Calculated properties

According to r²SCAN, the (10-10) surface of ScNbCoAl3 [P63mc] has a surface formation energy of 1.80 J/m^2.
According to r2SCAN+rVV10, a (1 1 0)-oriented surface of CuBeGaSeS₂ [Cc, No. 9] (remark: may be polar) has a surface formation energy of 0.81 J/m^2.
According to r2SCAN+rVV10, the (210) surface of InGaI4 [Pnna] has a surface formation energy of 0.18 J/m^2.
At the r²SCAN level, a (0 0 1)-oriented surface of NaCa₁₂Sn₄SbTe₁₈ [P4mm, No. 99] shows a surface formation energy of 0.31 J/m^2.
According to r²SCAN, the (001) surface of Lu2NiGe6 [C2/m] (no spin) has a surface formation energy of 1.25 J/m^2.
According to r²SCAN, the (010) surface of Zn15PdTe15 [Pmm2] has a surface formation energy of 0.29 J/m^2.
At the r²SCAN level, a (0 0 1)-oriented surface of OsNb₈Mo₃O₃₂ [P1, No. 1] shows a surface formation energy of 0.86 J/m^2.
At the r2SCAN+rVV10 level, a (2 0 -1)-oriented surface of InGa₂Te₃ [C2/m, No. 12] shows a surface formation energy of 0.12 J/m^2.
According to r2SCAN+rVV10, a (2-1-16)-oriented surface of Si₅O(PO₄)₆ [R-3, No. 148] has a surface formation energy of 1.31 J/m^2.
At the r²SCAN level, a (1 1 2)-oriented surface of Li₂BeSiC₂ [I-42d, No. 122] (remark: may be polar) shows a surface formation energy of 1.71 J/m^2.
At the r²SCAN level, a (1 2 1)-oriented surface of YAP (YAlO₃) shows a surface formation energy of 1.66 J/m^2.
According to r²SCAN, a (11-20)-oriented surface of Co₄Si₃P [R3, No. 146] (spin-unpolarized) has a surface formation energy of 1.42 J/m^2.
At the GGA-PBEsol level, the (001) surface of BaPtAu2Ga4 [P4/mmm] shows a surface formation energy of 0.89 J/m^2.
According to r²SCAN, a (10-12)-oriented surface of LaY₂Ag₃F₁₂ [P-6, No. 174] has a surface formation energy of 0.61 J/m^2.
At the r²SCAN level, the (01-18) surface of Sr2P [R-3m] (remark: perhaps lowered by a distortion) shows a surface formation energy of 0.47 J/m^2.
According to r²SCAN, a (30-31)-oriented surface of YCu₂Al₃ [P6/mmm, No. 191] has a surface formation energy of 1.47 J/m^2.